Computed values

LAK on r2SCAN geometries predicts that an O atom (bonded to 2 In and 1 Ga; 3.40 Å from the defect) at interstitial H (charge -1; as a hydroxyl; nearest metals Ga at 2.3 Å, Ga at 2.6 Å, Zn at 2.6 Å, Ga at 2.7 Å and In at 2.9 Å) in amorphous 3:2:1 indium-gallium-zinc oxide (remark: such values missed their lab check; a learned potential made the glass; it may ionize in a larger cell; metals trap two of the electrons, and in HSE06 such forms are almost never as stable as charge +1) has a ¹⁷O quadrupolar coupling constant C_Q of 3.60 MHz.

r2SCAN+rVV10 predicts that polar orthorhombic (Pca21) HfO2 with Al on 3.12% of the cation sites and P on 3.12% of the cation sites (stress-free, one quasi-random Hf30AlPO64 cell) (remark: a more distorted form of the stress-free polar phase is lower) has an ε$_r$^S (static, mean) of 21.9, a long-axis (a) static dielectric constant, strain-clamped of 18.6, a κ along b (static, fixed strain) of 23.2 and a static k value along the polar c axis at fixed strain of 24.0.